First-principles data

* Rh₂PtGa₂ [P3̄m1, no. 164]: r2SCAN meta-GGA states at the Fermi level per eV per atom of its element (Rh 4d) 0.62, states at the Fermi level per eV per atom of its element (Pt 5d) 0.24, states at the Fermi level per eV per atom of its element (Ga 4s) 0.045, states at the Fermi level per eV per atom of its element (Ga 4p) 0.20